Crystal	Space group	Method	Mixing enthalpy with respect to F-43m ZnS and F-43m HgS [meV/atom]
ordered Zn$_{0.75}$Hg$_{0.25}$S	P-43m, cubic	r2SCAN	18.69